Compound  Symmetry  Case  Theory  Result
Hf2Ti2CN3  #123  -  r²SCAN  length of lattice vector a 4.413 Å; length of lattice vector c 4.432 Å
WMo2Se2Te4  #187  Sb incorporated on the W sublattice (Sb(W)), 1 out of 4  r2SCAN+rVV10  length of lattice vector a 3.521 Å; length of lattice vector c 21.32 Å; average bond length at the dopant site (6 nearest neighbors) 2.717 Å; relative change in mean atomic volume 3.094 %